Cu2Ir3Pt (space group P4mm, No. 99) by SevenNet-l3i5 (machine-learned potential) => B_0 176 GPa